Relaxed structures from a DFT study of As on Si's site near the interface of Si4O5N2 on Si(001)

They can include metastable forms and reference structures, such as a clean host or a free molecule. Learned potentials proposed many of the starting structures, and made any amorphous part.

A periodic cell (AsH6N22O54Si153, charge +1), relaxed in r2SCAN:
236
Lattice="11.5491 0 0 0 11.5491 0 -0.5436 -0.5228 28.8671" pbc="T T T"
Si 9.375 3.523 0.205
O 10.862 7.391 0.163
O 3.306 11.334 0.303
O 0.42 11.356 0.26
Si 10.332 11.386 0.48
O 5.119 6.024 0.592
Si 4.947 11.243 0.596
Si 2.16 3.603 0.697
Si 4.563 7.542 0.655
Si 5.185 3.31 0.775
O 9.822 4.796 1.036
Si 2.269 7.622 1.02
Si 9.438 7.608 1.029
Si 1.857 11.37 1.105
Si 9.605 1.704 1.78
O 5.56 8.075 1.831
Si 5.488 5.242 2.026
Si 9.564 9.676 1.995
Si 5.487 1.475 2.079
Si 1.821 5.576 2.061
Si 1.866 1.842 2.233
Si 5.539 9.67 2.272
Si 9.506 5.776 2.366
Si 1.828 9.457 2.382
Si 7.576 1.754 3.219
Si 11.386 1.912 3.399
Si 7.431 5.606 3.394
Si 7.614 9.686 3.389
Si 3.689 5.579 3.523
Si -0.052 5.664 3.546
Si 11.361 9.502 3.531
Si 3.728 1.741 3.622
Si 3.705 9.586 3.736
Si 7.523 3.665 4.725
Si 7.536 7.627 4.692
Si 11.376 -0.052 4.786
Si 7.6 -0.03 4.806
Si 3.719 3.698 4.917
Si 11.396 3.742 4.875
Si 3.731 7.539 4.881
Si 11.408 7.589 4.894
Si 3.666 -0.08 5.046
Si 5.677 -0.09 6.219
Si 9.489 -0.072 6.19
Si 1.769 3.701 6.245
Si 5.666 3.687 6.211
Si 9.43 3.722 6.169
Si 1.791 7.583 6.23
Si 5.677 7.577 6.181
Si 9.425 7.566 6.155
Si 1.691 -0.076 6.251
Si 5.671 5.645 7.548
Si 9.433 5.652 7.545
Si 5.648 9.507 7.546
Si 9.455 9.514 7.517
Si 1.744 1.806 7.624
Si 5.644 1.79 7.599
Si 9.467 1.817 7.578
Si 1.765 5.651 7.585
Si 1.741 9.523 7.555
Si 3.699 1.775 8.929
Si 3.72 5.65 8.916
Si 11.37 5.65 8.928
Si 3.682 9.529 8.878
Si 7.554 9.516 8.918
Si 11.375 9.511 8.906
Si 7.55 1.779 8.951
Si 11.379 1.798 8.963
Si 7.548 5.648 8.953
Si -0.163 -0.142 10.318
Si 3.681 -0.144 10.294
Si 7.536 -0.138 10.329
Si -0.164 3.714 10.298
Si 3.7 3.698 10.266
Si 7.533 3.701 10.281
Si -0.162 7.607 10.271
Si 3.677 7.617 10.25
Si 7.543 7.602 10.281
Si 1.782 3.673 11.637
Si 5.609 3.7 11.636
Si 9.447 3.658 11.621
Si 9.474 7.622 11.629
Si 5.595 7.675 11.612
Si 1.777 -0.157 11.688
Si 5.579 -0.143 11.673
Si 9.467 -0.14 11.688
Si 1.76 7.575 11.651
Si 9.486 5.628 12.842
Si 5.543 5.709 12.851
Si 5.571 1.773 13.024
Si 1.762 5.601 12.961
Si 1.754 1.768 13.061
Si 9.449 1.774 13.06
Si 1.81 9.474 13.08
Si 5.622 9.536 13.115
Si 9.456 9.507 13.078
Si 7.521 5.783 14.046
Si -0.209 5.446 14.247
Si 3.698 5.68 14.31
Si -0.179 1.715 14.441
Si 7.486 1.731 14.386
Si 3.68 1.82 14.441
Si -0.147 9.428 14.401
Si 3.717 9.466 14.528
Si 7.561 9.631 14.518
Si 7.326 3.864 15.287
Si -0.127 7.369 15.527
Si 7.526 7.555 15.593
Si 3.612 3.813 15.75
Si -0.189 -0.231 15.813
Si 3.735 -0.096 15.818
Si -0.264 3.617 15.834
Si 3.73 7.479 15.873
Si 7.619 -0.011 16.061
Si 9.063 3.853 16.748
Si 5.623 4.445 16.805
Si 9.482 7.082 16.771
Si 5.771 6.799 16.944
Si 1.681 6.873 16.924
Si 1.745 0.18 17.023
H 1.731 1.678 17.043
Si 1.7 4.37 17.065
Si 5.576 -0.047 17.317
N 9.28 5.425 17.405
Si 9.671 -0.043 17.482
O 8.302 2.758 17.787
O 1.358 7.822 18.233
O 5.356 10.103 18.216
N 5.646 1.337 18.437
O 6.04 3.949 18.353
N 9.758 7.626 18.414
O 10.227 1.106 18.55
O 6.258 6.974 18.507
O 9.453 10.227 18.462
Si 6.899 2.593 18.615
O 1.97 3.708 18.553
Si 9.684 5.998 18.942
Si 1.834 -0.064 19.355
Si 9.365 8.925 19.417
O 11.111 5.428 19.461
N 3.549 -0.115 19.618
O 3.401 8.653 19.567
Si 4.414 9.926 19.554
Si 1.793 8.358 19.686
Si 4.529 1.31 19.793
Si 7.114 7.05 19.881
Si 10.858 1.307 20.049
N 1.033 1.476 19.955
Si 1.908 3.029 20.028
N 7.781 8.649 20.019
N 1.168 9.977 20.036
O 7.401 2.3 20.12
N 8.46 5.907 20.114
N 3.47 2.514 20.571
O 1.329 7.091 20.687
O 7.545 -0.323 20.824
Si 0.424 5.685 20.817
O 10.35 9.006 20.757
O 5.393 9.689 20.821
O 10.602 -0.02 20.932
O 10.138 2.483 20.916
H 6.126 6.819 20.937
O 1.304 4.28 20.978
Si 6.996 9.724 21.075
Si 7.032 1.165 21.242
Si -0.116 10.166 21.163
N 5.352 1.146 21.352
Si 8.981 5.619 21.715
N 10.714 5.836 22.028
H 2.879 0.507 22.082
Si 3.857 1.599 22.067
O 8.59 4.136 22.229
Si 9.226 2.656 22.266
O 7.981 1.627 22.471
O 8.076 6.658 22.57
O 7.29 9.241 22.613
O 0.539 10.292 22.652
Si 7.203 7.784 23.314
O 5.614 7.389 23.37
O 3.908 2.031 23.645
O 10.138 2.455 23.587
Si 10.907 6.132 23.711
H 1.123 4.615 23.775
O 10.759 7.722 24.045
Si 0.994 10.83 24.129
H 7.016 4.402 24.313
N 0.783 5.397 24.322
O 3.174 8.036 24.346
O 2.486 -0.11 24.356
O 9.614 5.513 24.498
O 0.013 0.491 24.555
Si 4.669 7.49 24.677
Si 3.55 1.002 24.89
Si 10.496 1.626 24.913
N 7.809 7.721 24.926
N 0.845 9.445 25.122
N 7.07 4.932 25.174
Si 8.341 6.065 25.334
Si 10.861 8.741 25.304
O 4.883 0.216 25.37
O 4.554 6.016 25.389
O 9.761 9.918 25.394
Si 2.14 8.438 25.55
O 9.231 0.94 25.668
N 5.343 8.608 25.8
O -0.361 2.713 25.931
Si 1.266 5.481 25.966
Si 7.027 8.808 26.023
N 7.257 10.53 26.005
O 3.007 1.894 26.133
Si 5.689 5.131 26.161
O 1.709 7.014 26.217
Si 8.882 11 26.235
O 2.386 4.408 26.396
Si 5.886 -0.135 26.606
N 5.044 3.644 26.739
O 10.804 7.906 26.686
O 2.906 9.299 26.673
Si 3.353 3.249 26.984
N 8.811 6.106 26.983
N -0.096 5.234 27.059
Si 4.418 9.066 27.158
O 6.416 1.247 27.257
As 10.802 3.559 27.399
O 6.254 5.976 27.445
Si 10.382 6.547 27.445
O 7.404 8.351 27.545
Si 6.051 2.722 27.826
N 5.066 10.506 27.847
O 9.21 10.97 27.83
Si 7.565 6.776 27.978
O 7.549 3.324 28.156
O 4.387 7.854 28.206
O 0.473 2.826 28.393
H 1.184 7.301 28.532
N 3.132 2.992 28.701

A periodic cell (AsH6N22O54Si153, charge -1), relaxed in r2SCAN:
236
Lattice="11.5491 0 0 0 11.5491 0 -0.5436 -0.5228 28.8671" pbc="T T T"
O 10.887 7.428 0.158
O 0.425 11.341 0.26
O 3.309 11.323 0.316
Si 10.336 11.441 0.518
O 5.139 6.029 0.585
Si 4.951 11.259 0.62
Si 2.1 3.603 0.659
Si 4.573 7.541 0.662
Si 5.157 3.297 0.764
Si 8.493 3.7 0.98
O 9.788 4.747 1.027
Si 2.278 7.612 1.035
Si 9.47 7.621 1.038
Si 1.853 11.372 1.113
Si 9.555 1.719 1.84
O 5.578 8.08 1.826
Si 5.503 5.216 2.008
Si 9.549 9.696 1.995
Si 5.498 1.479 2.099
Si 1.828 5.559 2.064
Si 1.83 1.849 2.228
Si 9.57 5.769 2.33
Si 5.555 9.669 2.285
Si 1.825 9.454 2.39
Si 7.585 1.653 3.263
Si 7.472 5.525 3.309
Si 11.348 1.869 3.406
Si 7.619 9.643 3.425
Si 3.699 5.582 3.512
Si 11.349 9.5 3.534
Si 3.709 1.732 3.603
Si -0.031 5.649 3.554
Si 3.706 9.575 3.739
Si 7.518 3.61 4.689
Si 7.528 7.553 4.68
Si 11.378 -0.063 4.807
Si 7.566 -0.085 4.854
Si 3.719 3.692 4.902
Si 11.396 3.712 4.87
Si 3.726 7.526 4.887
Si 11.403 7.579 4.89
Si 3.657 -0.087 5.045
Si 9.415 7.547 6.148
Si 9.481 -0.106 6.202
Si 1.771 3.687 6.236
Si 5.674 3.676 6.193
Si 9.416 3.704 6.151
Si 1.785 7.576 6.231
Si 5.678 7.559 6.179
Si 5.655 11.417 6.245
Si 1.689 -0.101 6.263
Si 5.66 5.626 7.54
Si 9.43 5.631 7.533
Si 9.457 9.486 7.521
Si 1.747 1.793 7.62
Si 5.639 1.777 7.587
Si 9.464 1.8 7.568
Si 1.762 5.636 7.578
Si 1.741 9.505 7.57
Si 5.625 9.473 7.563
Si 3.7 1.762 8.926
Si 7.547 1.765 8.941
Si 3.714 5.638 8.914
Si 7.543 5.634 8.941
Si 11.365 5.634 8.92
Si 3.672 9.503 8.899
Si 7.548 9.496 8.915
Si 11.371 9.492 8.912
Si 11.377 1.785 8.954
Si -0.166 -0.153 10.314
Si 3.677 -0.156 10.295
Si 7.532 -0.153 10.321
Si -0.165 3.7 10.291
Si 3.696 3.685 10.263
Si 7.529 3.688 10.272
Si -0.163 7.588 10.271
Si 3.669 7.595 10.262
Si 7.539 7.584 10.278
Si 9.444 3.647 11.613
Si 1.779 3.661 11.634
Si 5.608 3.689 11.629
Si 9.471 7.607 11.625
Si 5.593 7.66 11.612
Si 1.772 -0.165 11.687
Si 5.578 -0.154 11.669
Si 9.463 -0.15 11.683
Si 1.754 7.558 11.657
Si 9.485 5.615 12.838
Si 5.544 5.696 12.849
Si 5.57 1.763 13.018
Si 1.759 5.586 12.963
Si 1.75 1.758 13.06
Si 9.446 1.765 13.054
Si 1.806 9.464 13.077
Si 5.621 9.524 13.111
Si 9.453 9.496 13.072
Si 7.522 5.773 14.042
Si -0.213 5.435 14.246
Si 3.698 5.669 14.307
Si -0.183 1.709 14.438
Si 7.484 1.726 14.383
Si 3.679 1.812 14.435
Si -0.15 9.419 14.398
Si 3.715 9.458 14.523
Si 7.561 9.623 14.514
Si 7.328 3.857 15.286
Si -0.128 7.36 15.524
Si 7.528 7.547 15.589
Si 3.612 3.803 15.747
Si -0.191 -0.236 15.809
Si 3.735 -0.103 15.812
Si -0.267 3.609 15.833
Si 3.732 7.471 15.868
Si 7.619 -0.017 16.057
Si 9.064 3.851 16.748
Si 5.621 4.442 16.799
Si 9.483 7.075 16.77
Si 5.774 6.795 16.942
Si 1.683 6.865 16.916
Si 1.744 0.181 17.015
H 1.73 1.679 17.03
Si 1.699 4.364 17.06
Si 5.575 -0.049 17.31
N 9.28 5.42 17.41
Si 9.671 -0.045 17.477
O 8.3 2.753 17.784
O 1.366 7.818 18.224
O 5.356 10.103 18.212
O 6.038 3.95 18.349
N 5.641 1.338 18.428
N 9.759 7.624 18.41
O 10.226 1.103 18.547
O 1.97 3.706 18.55
O 6.264 6.972 18.504
O 9.456 10.224 18.456
Si 6.895 2.592 18.607
Si 9.684 5.998 18.946
Si 1.832 -0.062 19.344
Si 9.367 8.924 19.413
O 11.112 5.433 19.464
N 3.547 -0.114 19.609
O 3.405 8.654 19.563
Si 4.416 9.929 19.551
Si 1.795 8.357 19.678
Si 4.527 1.312 19.787
N 1.031 1.477 19.949
Si 7.116 7.053 19.883
Si 10.855 1.306 20.049
Si 1.906 3.03 20.028
N 7.781 8.655 20.01
N 1.166 9.975 20.012
O 7.394 2.307 20.111
N 8.461 5.914 20.117
N 3.47 2.516 20.564
O 1.334 7.093 20.678
O 10.356 9.004 20.748
O 7.546 -0.313 20.804
Si 0.42 5.691 20.826
O 5.397 9.696 20.815
O 10.605 -0.026 20.924
O 10.13 2.481 20.907
H 6.12 6.826 20.93
O 1.301 4.282 20.972
Si 7.003 9.734 21.071
Si 7.033 1.173 21.236
Si -0.107 10.162 21.156
N 5.353 1.146 21.339
Si 8.983 5.638 21.727
N 10.715 5.861 22.029
H 2.883 0.511 22.068
Si 3.862 1.6 22.067
O 8.589 4.146 22.211
Si 9.229 2.667 22.271
O 7.977 1.639 22.461
O 8.07 6.692 22.549
O 7.307 9.266 22.604
O 0.576 10.279 22.624
Si 7.214 7.814 23.326
O 5.624 7.433 23.367
O 3.93 2.031 23.635
O 10.14 2.473 23.576
Si 10.914 6.161 23.723
H 1.033 4.572 23.824
O 10.764 7.748 24.058
Si 1.007 10.843 24.109
O 2.498 -0.092 24.329
H 7.043 4.398 24.346
N 0.799 5.433 24.305
O 3.203 8.089 24.331
O 0.014 0.5 24.471
O 9.597 5.536 24.462
Si 4.688 7.527 24.687
Si 3.563 1.005 24.893
Si 10.552 1.665 24.918
N 7.822 7.753 24.926
N 0.862 9.47 25.107
N 7.073 4.968 25.18
Si 8.352 6.091 25.346
Si 10.876 8.773 25.323
O 4.883 0.193 25.355
O 4.571 6.054 25.385
O 9.776 9.948 25.409
Si 2.162 8.468 25.54
O 9.287 0.964 25.669
N 5.363 8.637 25.813
O -0.248 2.74 25.868
Si 1.267 5.506 25.97
Si 7.049 8.84 26.04
N 7.279 10.561 26.012
O 3.024 1.906 26.12
Si 5.693 5.158 26.174
O 1.748 7.041 26.184
Si 8.908 11.042 26.262
O 2.403 4.431 26.354
Si 5.892 -0.118 26.608
N 5.03 3.681 26.736
O 10.842 7.952 26.704
O 2.924 9.334 26.66
Si 3.342 3.272 26.981
N -0.072 5.278 27.031
N 8.841 6.165 26.972
O 6.395 1.283 27.204
Si 4.428 9.088 27.173
As 10.696 3.587 27.348
O 6.273 6.021 27.437
Si 10.425 6.57 27.442
O 7.421 8.379 27.557
Si 6.036 2.744 27.827
N 5.074 10.527 27.86
O 9.22 10.993 27.853
Si 7.596 6.797 27.986
O 7.499 3.325 28.233
O 4.372 7.87 28.211
O 0.407 2.882 28.382
H 1.214 7.299 28.54
N 3.09 2.994 28.687

A periodic cell (AsH6N22O54Si153, charge +1), relaxed in r2SCAN:
236
Lattice="11.5491 0 0 0 11.5491 0 -0.5436 -0.5228 28.8671" pbc="T T T"
O 10.856 7.392 0.162
Si 9.3 4.125 0.259
O 0.437 11.229 0.275
O 3.327 11.286 0.332
Si 10.349 11.249 0.524
O 5.125 6.034 0.558
Si 4.57 7.555 0.627
Si 4.97 11.255 0.625
O 9.661 2.635 0.693
Si 2.154 3.586 0.685
Si 5.181 3.305 0.769
Si 9.408 7.487 1.009
Si 2.278 7.6 1.017
Si 1.869 11.31 1.12
O 5.578 8.068 1.803
Si 9.666 1.511 1.934
Si 5.453 5.238 1.998
Si 1.834 5.541 2.04
Si 9.555 9.534 2.024
Si 5.518 1.479 2.09
Si 1.858 1.8 2.217
Si 9.426 5.534 2.166
Si 5.558 9.652 2.281
Si 1.843 9.408 2.41
Si 7.61 1.667 3.261
Si 7.401 5.539 3.354
Si 11.439 5.516 3.412
Si 7.616 9.629 3.418
Si 11.428 1.786 3.483
Si 3.68 5.556 3.521
Si 11.366 9.412 3.543
Si 3.732 1.712 3.604
Si 3.725 9.543 3.748
Si 7.527 3.608 4.718
Si 7.533 7.557 4.68
Si 11.37 7.451 4.821
Si 11.398 11.386 4.836
Si 7.589 11.455 4.846
Si 3.721 3.664 4.907
Si 11.399 3.672 4.868
Si 3.728 7.497 4.888
Si 3.672 11.438 5.04
Si 9.423 7.498 6.14
Si 5.668 3.649 6.205
Si 1.772 3.669 6.239
Si 9.432 3.678 6.165
Si 1.759 7.5 6.192
Si 5.675 7.514 6.181
Si 5.669 11.405 6.239
Si 9.491 11.419 6.21
Si 1.712 11.404 6.273
Si 9.434 5.603 7.549
Si 1.735 9.442 7.543
Si 5.643 9.449 7.55
Si 9.456 9.45 7.516
Si 1.743 1.763 7.615
Si 5.644 1.752 7.599
Si 9.469 1.774 7.579
Si 1.768 5.604 7.59
Si 5.671 5.596 7.556
Si 3.697 1.741 8.926
Si 3.72 5.612 8.925
Si 11.371 5.613 8.931
Si 3.673 9.463 8.875
Si 7.553 9.469 8.918
Si 11.375 9.466 8.904
Si 7.551 1.745 8.951
Si -0.167 1.765 8.962
Si 7.549 5.609 8.959
Si -0.162 -0.177 10.312
Si 7.537 -0.175 10.325
Si -0.162 3.68 10.3
Si 3.699 3.661 10.271
Si 7.534 3.665 10.287
Si -0.16 7.571 10.276
Si 3.678 7.575 10.265
Si 7.543 7.565 10.288
Si 3.676 11.361 10.28
Si 1.782 3.648 11.642
Si 9.45 3.633 11.625
Si 5.609 3.673 11.64
Si 5.597 7.647 11.621
Si 9.476 7.596 11.634
Si 1.777 -0.183 11.685
Si 5.576 -0.172 11.666
Si 9.469 -0.166 11.685
Si 1.759 7.548 11.66
Si 9.489 5.605 12.847
Si 5.545 5.684 12.858
Si 5.57 1.746 13.024
Si 1.762 5.577 12.969
Si 1.754 1.744 13.062
Si 9.451 1.75 13.061
Si 1.811 9.454 13.083
Si 5.623 9.515 13.118
Si 9.457 9.486 13.08
Si 7.524 5.768 14.048
Si -0.208 5.435 14.255
Si 3.697 5.667 14.316
Si -0.177 1.704 14.445
Si 7.487 1.717 14.388
Si 3.678 1.806 14.444
Si -0.146 9.418 14.406
Si 3.718 9.456 14.533
Si 7.563 9.621 14.521
Si 7.33 3.853 15.291
Si -0.124 7.361 15.534
Si 7.53 7.544 15.594
Si -0.184 -0.236 15.818
Si 3.736 -0.105 15.826
Si -0.264 3.61 15.84
Si 3.61 3.802 15.756
Si 3.73 7.471 15.877
Si 7.623 -0.018 16.067
Si 9.066 3.855 16.756
Si 5.622 4.444 16.803
Si 9.485 7.081 16.78
Si 5.774 6.797 16.947
Si 1.682 6.879 16.938
Si 1.746 0.176 17.034
H 1.735 1.675 17.046
Si 1.698 4.373 17.07
Si 5.579 -0.044 17.321
N 9.28 5.426 17.419
Si 9.679 -0.033 17.487
O 8.301 2.759 17.789
O 1.364 7.84 18.242
O 5.353 10.112 18.224
N 5.649 1.345 18.439
O 6.038 3.957 18.352
N 9.763 7.633 18.422
O 10.231 1.129 18.545
O 6.265 6.98 18.509
O 9.477 10.238 18.47
Si 6.898 2.603 18.615
O 1.961 3.719 18.561
Si 9.683 6.006 18.955
Si 1.831 -0.049 19.37
Si 9.378 8.938 19.425
O 11.109 5.438 19.477
N 3.548 -0.099 19.627
O 3.4 8.67 19.584
Si 4.414 9.943 19.565
Si 1.792 8.376 19.7
Si 4.53 1.325 19.793
Si 7.116 7.072 19.884
Si 10.852 1.331 20.05
N 1.03 1.492 19.968
Si 1.907 3.045 20.038
N 7.786 8.672 20.013
O 7.398 2.334 20.124
N 8.46 5.93 20.13
N 1.169 9.994 20.065
N 3.474 2.535 20.568
O 1.332 7.106 20.696
O 7.549 -0.289 20.8
Si 0.426 5.703 20.829
O 10.354 9.026 20.775
O 5.401 9.712 20.826
O 10.577 -0.002 20.914
O 10.14 2.505 20.93
H 6.128 6.851 20.942
O 1.305 4.297 20.99
Si 7.007 9.758 21.062
Si 7.035 1.193 21.239
Si -0.125 10.202 21.18
N 5.355 1.166 21.35
Si 8.984 5.652 21.732
N 10.718 5.877 22.041
H 2.884 0.547 22.095
Si 3.868 1.633 22.068
O 8.598 4.167 22.245
Si 9.225 2.682 22.281
O 7.978 1.652 22.472
O 8.078 6.698 22.584
O 7.32 9.295 22.602
O 0.51 10.404 22.676
Si 7.214 7.846 23.312
O 5.622 7.472 23.363
O 3.937 2.081 23.639
O 10.119 2.479 23.612
Si 10.92 6.191 23.719
H 1.141 4.678 23.784
O 10.778 7.779 24.07
Si 0.992 10.932 24.151
H 7.034 4.449 24.312
N 0.807 5.468 24.323
O 3.186 8.137 24.331
O 2.502 -0.041 24.359
O 9.622 5.572 24.499
O 0.048 0.605 24.637
Si 4.673 7.572 24.666
Si 3.562 1.074 24.896
N 7.814 7.794 24.925
Si 10.479 1.704 24.973
N 0.85 9.534 25.124
N 7.065 5.003 25.158
Si 8.341 6.134 25.318
Si 10.871 8.825 25.31
O 4.893 0.314 25.424
O 4.541 6.086 25.353
O 9.763 9.993 25.391
Si 2.156 8.54 25.539
O 9.243 0.992 25.744
N 5.352 8.675 25.803
O -0.471 2.86 25.972
Si 1.295 5.578 25.963
Si 7.032 8.886 26.025
N 7.267 10.608 26.031
O 2.981 1.987 26.102
Si 5.674 5.205 26.132
O 1.73 7.114 26.202
Si 8.898 11.047 26.288
O 2.394 4.501 26.432
Si 5.916 -0.035 26.648
N 5.033 3.724 26.738
O 10.811 8.023 26.715
O 2.925 9.402 26.658
Si 3.349 3.313 26.984
N -0.071 5.358 27.043
N 8.819 6.187 26.965
Si 4.428 9.145 27.16
O 6.474 1.358 27.277
As 10.797 3.734 27.448
O 6.233 6.091 27.39
Si 10.389 6.648 27.428
O 7.419 8.429 27.548
Si 6.065 2.835 27.831
Si 7.553 6.848 27.948
N 5.091 10.574 27.87
O 9.224 10.936 27.881
O 7.48 3.622 28.147
O 4.362 7.926 28.205
O 0.455 2.9 28.376
H 1.182 7.303 28.537
N 3.127 2.982 28.69

A periodic cell (AsH6N22O54Si153, charge -1), relaxed in r2SCAN:
236
Lattice="11.5491 0 0 0 11.5491 0 -0.5436 -0.5228 28.8671" pbc="T T T"
Si 9.464 4.244 0.229
O 10.867 7.378 0.207
O 0.434 11.245 0.301
O 3.325 11.316 0.345
Si 10.343 11.293 0.544
Si 2.071 3.599 0.616
O 5.145 6.064 0.589
Si 4.97 11.289 0.631
O 9.637 2.678 0.7
Si 4.572 7.577 0.65
Si 5.151 3.34 0.779
Si 9.416 7.439 1.048
Si 2.265 7.611 1.01
Si 1.865 11.34 1.136
Si 9.649 1.586 1.91
O 5.533 8.094 1.864
Si 5.435 5.261 2.036
Si 1.761 5.553 2.019
Si 9.543 9.533 2.008
Si 5.498 1.517 2.105
Si 1.833 1.842 2.211
Si 9.32 5.488 2.237
Si 5.542 9.689 2.301
Si 1.833 9.425 2.408
Si 7.595 1.731 3.266
Si 7.35 5.623 3.435
Si 11.362 5.571 3.412
Si 7.61 9.66 3.424
Si 11.404 1.824 3.48
Si 3.616 5.583 3.503
Si 11.347 9.439 3.54
Si 3.7 1.742 3.602
Si 3.701 9.575 3.761
Si 7.485 3.658 4.737
Si 7.471 7.614 4.73
Si 7.567 -0.048 4.834
Si 11.347 7.482 4.827
Si 11.376 11.421 4.827
Si 3.69 3.698 4.904
Si 11.378 3.717 4.861
Si 3.694 7.52 4.891
Si 3.642 -0.076 5.047
Si 9.394 7.534 6.143
Si 9.468 -0.103 6.204
Si 1.743 3.696 6.239
Si 5.633 3.68 6.215
Si 9.409 3.706 6.16
Si 1.729 7.534 6.199
Si 5.626 7.566 6.212
Si 5.646 11.434 6.236
Si 1.682 11.43 6.276
Si 9.413 5.63 7.544
Si 9.431 9.479 7.517
Si 1.718 1.79 7.616
Si 5.614 1.778 7.6
Si 9.448 1.8 7.573
Si 1.747 5.631 7.59
Si 5.639 5.628 7.563
Si 1.711 9.471 7.553
Si 5.599 9.491 7.57
Si 3.671 1.758 8.929
Si 7.529 1.762 8.945
Si 3.695 5.636 8.931
Si 11.349 5.633 8.929
Si 3.64 9.498 8.895
Si 7.527 9.491 8.917
Si 11.349 9.489 8.907
Si 11.358 1.783 8.961
Si 7.528 5.63 8.953
Si -0.182 -0.158 10.315
Si 3.649 -0.163 10.296
Si 7.517 -0.158 10.322
Si -0.18 3.698 10.298
Si 3.679 3.678 10.27
Si 7.517 3.682 10.278
Si -0.179 7.589 10.275
Si 3.656 7.597 10.271
Si 7.525 7.583 10.284
Si 9.431 3.643 11.619
Si 1.764 3.658 11.641
Si 5.596 3.682 11.632
Si 9.457 7.607 11.632
Si 5.581 7.658 11.619
Si 1.753 -0.169 11.695
Si 5.56 -0.162 11.667
Si 9.448 -0.155 11.685
Si 1.739 7.561 11.663
Si 9.474 5.612 12.842
Si 5.536 5.69 12.85
Si 5.563 1.756 13.018
Si 1.748 5.585 12.966
Si 1.738 1.755 13.065
Si 9.436 1.76 13.057
Si 1.793 9.463 13.088
Si 5.613 9.522 13.117
Si 9.443 9.494 13.08
Si 7.512 5.77 14.046
Si -0.223 5.431 14.248
Si 3.692 5.665 14.306
Si -0.194 1.705 14.442
Si 7.476 1.718 14.387
Si 3.673 1.808 14.433
Si -0.162 9.419 14.412
Si 3.707 9.455 14.528
Si 7.553 9.621 14.524
Si 7.325 3.853 15.288
Si -0.133 7.353 15.528
Si 7.527 7.542 15.595
Si 3.609 3.799 15.746
Si -0.195 -0.232 15.821
Si 3.736 -0.103 15.813
Si -0.273 3.605 15.836
Si 3.734 7.464 15.867
Si 7.621 -0.019 16.068
Si 9.059 3.844 16.755
Si 5.619 4.441 16.799
Si 9.482 7.063 16.78
Si 1.687 6.849 16.908
Si 1.748 0.191 17.011
H 1.732 1.689 17.009
Si 5.776 6.794 16.951
Si 1.698 4.351 17.062
Si 5.576 -0.048 17.314
N 9.276 5.41 17.421
Si 9.677 -0.045 17.503
O 8.296 2.74 17.782
O 1.384 7.798 18.215
O 5.357 10.099 18.204
O 6.037 3.948 18.345
N 5.642 1.336 18.432
N 9.766 7.613 18.413
O 1.972 3.694 18.548
O 6.272 6.973 18.51
O 9.473 10.207 18.455
O 10.219 1.083 18.594
Si 6.892 2.591 18.613
Si 9.683 5.99 18.96
Si 1.838 -0.065 19.337
Si 9.386 8.913 19.42
O 11.11 5.426 19.478
N 3.552 -0.121 19.608
O 3.423 8.642 19.56
Si 4.424 9.925 19.551
Si 1.812 8.345 19.666
Si 4.528 1.306 19.796
Si 7.122 7.062 19.894
N 1.037 1.467 19.953
Si 1.906 3.025 20.032
N 7.794 8.663 20.011
N 1.174 9.962 19.965
Si 10.864 1.281 20.095
O 7.387 2.328 20.119
N 8.463 5.922 20.131
N 3.472 2.512 20.566
O 1.345 7.087 20.67
O 10.383 8.982 20.745
O 7.558 -0.29 20.784
Si 0.425 5.69 20.839
O 5.415 9.704 20.808
O 10.131 2.452 20.945
H 6.119 6.844 20.936
O 10.659 -0.056 20.979
O 1.301 4.276 20.969
Si 7.021 9.755 21.062
Si 7.036 1.188 21.242
Si -0.057 10.121 21.157
N 5.355 1.143 21.344
Si 8.989 5.652 21.747
N 10.723 5.88 22.044
H 2.889 0.513 22.081
Si 3.866 1.604 22.075
O 8.595 4.156 22.212
Si 9.23 2.673 22.31
O 7.966 1.652 22.475
O 8.072 6.721 22.552
O 7.333 9.305 22.596
O 0.72 10.147 22.582
Si 7.229 7.857 23.327
O 5.636 7.497 23.37
O 3.941 2.044 23.638
O 10.119 2.509 23.621
Si 10.927 6.164 23.744
H 0.85 4.441 23.977
O 10.805 7.744 24.121
Si 1.047 10.809 24.062
O -0.056 0.4 24.209
N 0.793 5.397 24.32
O 3.223 8.157 24.345
O 2.51 -0.068 24.374
H 7.07 4.402 24.387
O 9.583 5.559 24.451
Si 4.708 7.595 24.694
Si 3.582 1.041 24.915
Si 10.716 1.654 24.88
N 7.834 7.811 24.926
N 0.88 9.495 25.137
N 7.062 5.035 25.173
Si 8.354 6.142 25.337
O 4.933 0.286 25.405
O 4.566 6.12 25.383
Si 10.906 8.78 25.38
O 9.785 9.933 25.461
Si 2.178 8.492 25.561
O 9.468 0.977 25.735
O 0.14 2.597 25.704
N 5.395 8.709 25.82
Si 1.262 5.511 25.981
Si 7.085 8.928 26.038
N 7.323 10.658 26.039
O 3.072 1.953 26.139
Si 5.689 5.228 26.171
O 1.745 7.053 26.163
Si 8.979 -0.464 26.295
O 2.434 4.489 26.404
Si 5.954 -0.002 26.657
O 2.943 9.345 26.693
N 5.055 3.755 26.784
O 10.874 7.977 26.778
Si 3.369 3.315 26.992
N 8.845 6.217 26.963
N -0.069 5.294 27.06
Si 4.463 9.158 27.179
O 6.471 1.399 27.294
As 10.681 3.588 27.266
O 6.254 6.143 27.4
Si 10.432 6.575 27.476
O 7.465 8.459 27.557
Si 6.113 2.887 27.89
N 5.102 10.606 27.876
O 9.231 10.97 27.901
Si 7.593 6.87 27.96
O 7.49 3.674 28.23
O 4.422 7.961 28.253
O 0.369 2.87 28.364
H 1.184 7.348 28.531
N 3.099 3.007 28.698
